Calculated properties

A15 Mo3Al by r2SCAN → electron phonon coupling lambda 0.33, three lowest branches share of lambda 10 %, superconducting temperature 0.00 K, superconducting temperature anisotropic 0.00 K, Sommerfeld coefficient with phonon enhancement 5.1 mJ/(K² mol of formula units), states of both spins at Fermi level 0.41 per eV per atom [experimental value: superconducting temperature = 0.58 K (A15, highest reported, composition may deviate from 3:1)]